free-standing 2H-phase MoS2 monolayer with one S atom replaced by CO; r²SCAN+rVV10 (remark: such values missed their lab check); (+/0) CTL above the VBM: -0.22 eV; donor ionization energy (+/0): 1.99 eV; ε(+1/0) vs. vacuum: -6.38 eV; acceptor ionization energy (0/−): 1.19 eV; (0/−) CTL below the CBM: 0.58 eV; ε(0/-1) vs. vacuum: -4.97 eV